Simulation summary

rev-vdW-DF2 run on a-SiO2 with 4.1 surface OH sites per nm², band of the Si-O stretch of OH bonded to Si (mixed with the bend of OH bonded to Si; motion of the slab's own bonds; the higher in wavenumber of 2 such; one mode per cell) at the reacting site before the step O-H* + O-SiH3* → (O)2SiH2* + H2 (earlier: SiH3(NiPr2) binds at O-H and loses NiPr2 as HNiPr2), 1.5 nm² cell (remark: one small patch, and a learned potential made the glass) finished: d_avg of the bonds involved in the stretching mode = 1.609 Å